{"formula": "W_Zn-doped Zn₂SnO₄ (P₄₁₂₂) at 3.12% Zn-site occupancy, 7.7×10²⁰ cm⁻³", "case": "neutral dopant in a periodic supercell, site coordinated by 6 O, undoped r2SCAN lattice parameters, site symmetry 2, without SOC", "xc": "TASK on r2SCAN geometries", "remark": "not checked against measurements", "ε̄_d(min) − EV of the W d level in the conduction band, minority spin [eV]": 6.02, "E_min − E_VBM of the minority-spin W d level in the conduction band [eV]": 5.63, "E_top(W d, minority spin, in CB) − E_VBM [eV]": 6.39, "electron occupancy of the spin-down (minority) W d level in the conduction band [%]": 0.0, "share on W of the minority-spin W d level in the conduction band [%]": 39}
{"formula": "α-Ga₂O₃ (R-3c) with W at 6.25% of the Ga positions and a dopant density of 2.6 × 10²¹ /cm³", "case": "periodic charge-neutral doping, pristine r2SCAN lattice constants, SOC not included", "xc": "LAK on r2SCAN geometries", "remark": "not checked against measurements", "ε̄_d(min) − EV of the W d level in the conduction band, minority spin [eV]": 6.76, "E_min − E_VBM of the minority-spin W d level in the conduction band [eV]": 6.43, "E_top(W d, minority spin, in CB) − E_VBM [eV]": 7.07, "electron occupancy of the spin-down (minority) W d level in the conduction band [%]": 0.0, "share on W of the minority-spin W d level in the conduction band [%]": 65}